gaseous MoO2Me, name: methyldioxomolybdenum; binary-encounter-Bethe (BEB) theory on G0W0 levels//ωB97X-D3(BJ) (remark: not checked against measurements); total ionisation cross section σ_ion for 10 eV electrons: 0.0752 Å²; total ionisation cross section σ_ion for 12 eV electrons: 0.349 Å²; total ionisation cross section σ_ion for 15 eV electrons: 1.42 Å²; total ionisation cross section σ_ion for 20 eV electrons: 3.92 Å²; total ionisation cross section σ_ion for 30 eV electrons: 7.29 Å²; total ionisation cross section σ_ion for 50 eV electrons: 10.2 Å²
gaseous IrHF2, name: difluorohydridoiridium; binary-encounter-Bethe (BEB) theory on G0W0 levels//ωB97X-D3(BJ) (remark: not checked against measurements); total ionisation cross section σ_ion for 10 eV electrons: 0.00135 Å²; total ionisation cross section σ_ion for 12 eV electrons: 0.256 Å²; total ionisation cross section σ_ion for 15 eV electrons: 0.921 Å²; total ionisation cross section σ_ion for 20 eV electrons: 2.64 Å²; total ionisation cross section σ_ion for 30 eV electrons: 5.27 Å²; total ionisation cross section σ_ion for 50 eV electrons: 7.63 Å²